Simulation summary

Compound  Case  Theory  Result
bare Cu(111)  (1-ethyl-1,4-cyclohexadiene)(ethylbenzene)ruthenium adsorbed on a full inhibitor layer of aniline (bound by aniline → C6H6N* + ½ H2; 5.4 per nm²), 1.48 nm² cell  r2SCAN+rVV10  shortest H···H distance between the molecule and an inhibitor 2.15 Å; precursor Ru height relative to the top of the undisturbed layer (highest heavy atom) 4.1 Å; total Bader charge of the adsorbed molecule 0.02 e
bare Ru(0001)  bis(diethylamino)silane adsorbed on a full inhibitor layer of butanethiol (bound by BuSH → C4H9S* + ½ H2; 5.7 per nm²), 1.57 nm² cell  r2SCAN+rVV10  shortest H···H distance between the molecule and an inhibitor 2.18 Å; precursor Si height relative to the top of the undisturbed layer (highest heavy atom) 3.6 Å; total Bader charge of the adsorbed molecule 0.01 e